formula  case  theory  remark  result
5-cation-layer free-standing (111) slab of cubic P-43m HfO2  in-plane lattice relaxed, with areas as cut, bare, held to its symmetry  r2SCAN+rVV10  not checked against measurements; keeps its phase only while its symmetry is held; the k-mesh can miss a band edge  electron affinity (from the bulk band edge, face with the higher vacuum level) 3.00 eV; electron affinity (from the bulk band edge, face with the lower vacuum level) 2.41 eV
slab model of the monoclinic ZrO2 (100) surface (P21/c, free-standing, 6 cation layers)  adsorbate density 3 H2O/28 Å² on each face  HSE06 on r2SCAN+rVV10 geometries  not checked against measurements; some molecules are loosely bound and turn easily; sensitive to the arrangement of H; the k-mesh can miss a band edge  electron affinity (from the bulk band edge, mean of both faces) 2.11 eV
free-standing Hf0.5Zr0.5O2 slab (parent phase: antipolar orthorhombic Pbca, orientation: (210), cation layers: 3)  pristine surface, alternating planes of hafnium and zirconium, indexed using lattice parameters 10.0, 5.2 and 5.1 Å  r2SCAN+rVV10  not checked against measurements; it may have no barrier to the lower form; only metastable; the k-mesh can miss a band edge  electron affinity (from the bulk band edge, mean of both faces) 1.60 eV